Computed values

With LDA, we obtain for polar orthorhombic (Pca21) Hf0.5Zr0.5O2 with C on 3.12% of the cation sites (stress-free, one quasi-random Zr16Hf15CO64 cell, single domain, axis 1 the long one and 3 along the polarization as counted from fluorite) (remark: not checked against measurements) an elastic modulus C11 of 393 GPa, an elastic modulus C22 of 384 GPa, an elastic modulus C33 of 383 GPa, an elastic modulus C23 of 134 GPa, an elastic modulus C13 of 130 GPa and an elastic modulus C12 of 157 GPa.
Calculations on the polar Pca2₁ phase of Hf<sub>0.5</sub>Zr<sub>0.5</sub>O<sub>2</sub> with 18.8 cat.% Yb and compensating vacancies on 4.69% of O sites (zero external stress, one Hf<sub>13</sub>Zr<sub>13</sub>Yb<sub>6</sub>O<sub>61</sub> SQS supercell, one domain, index 1 for the long axis and 3 for the polar axis, pointing along P relative to fluorite) with r2SCAN+rVV10 (remark: not checked against measurements; the polar phase is strongly distorted) yield an elastic modulus C11 of 358 GPa, an elastic modulus C22 of 389 GPa, an elastic modulus C33 of 390 GPa, an elastic modulus C23 of 136 GPa, an elastic modulus C13 of 120 GPa and an elastic modulus C12 of 140 GPa.
Calculations on the polar Pca2₁ phase of HfO<sub>2</sub> with 6.25 cat.% B and compensating vacancies on 1.56% of O sites (zero external stress, one Hf<sub>30</sub>B<sub>2</sub>O<sub>63</sub> SQS supercell, one domain, index 1 for the long axis and 3 for the polar axis, pointing along P relative to fluorite) with GGA-PBEsol (remark: not checked against measurements) yield an elastic modulus C11 of 339 GPa, an elastic modulus C22 of 358 GPa, an elastic modulus C33 of 368 GPa, an elastic modulus C23 of 122 GPa, an elastic modulus C13 of 112 GPa and an elastic modulus C12 of 129 GPa.
Calculations on Ti-doped polar orthorhombic ZrO<sub>2</sub> (Pca2₁) with Ti on 3.12% of cation sites (zero external stress, one Zr<sub>31</sub>TiO<sub>64</sub> SQS supercell, one domain, index 1 for the long axis and 3 for the polar axis, pointing along P relative to fluorite) with HSE (remark: not checked against measurements) yield an elastic modulus C11 of 317 GPa, an elastic modulus C22 of 393 GPa, an elastic modulus C33 of 389 GPa, an elastic modulus C23 of 123 GPa, an elastic modulus C13 of 84 GPa and an elastic modulus C12 of 116 GPa.